Calculated properties

[DFT (PBEsol)] Pb3GeO8 (R-3, #148): lowest optical phonon at the zone centre (negative if imaginary) = 22.77 cm⁻¹
[HSE06 hybrid DFT] Cd2Zn4S3Se3 (P3m1, #156), +1% biaxial strain in the (10-10) plane, other dimensions held: lowest optical phonon at the zone centre (negative if imaginary) = 29.57 cm⁻¹
[DFT (PBEsol)] RbNaOsO4 (I-4, #82): lowest optical phonon at the zone centre (negative if imaginary) = 80.19 cm⁻¹, mean electronic relative permittivity = 2.605, long-wavelength refractive index (mean over directions) = 1.614
[HSE06 hybrid DFT] Ni3Al (Fm-3m): lowest optical phonon at the zone centre (negative if imaginary) = 195.7 cm⁻¹